DFT results

| crystal | system | theory | remark | log10 of the reactive sticking probability at 300 °C, assuming no blocking by the layer |
|---|---|---|---|---|
| elementary step MoO2Br2* → MoOBr2* + O* on Si-terminated MoSi2(112) (tetragonal phase) at an initial O* coverage of 12.1 nm⁻² | 1.24 nm² of surface per periodic cell | harmonic transition-state theory on rev-vdW-DF2 | this method missed its lab check on clean surfaces' barriers; the layer has a lower arrangement that the search missed; the surface itself rearranges; may include a further rebuilding of the surface; any barrier to entering the layer is left out; only an estimate, as no saddle converged; may be too fast, as any rise to the separated fragments isn't counted | -0.2 |